Task: estimate the SevenNet-0 (machine-learned potential) result for Zn6S2SeTe3 (Cm).
Answer: formation energy from the elements -0.59 eV per atom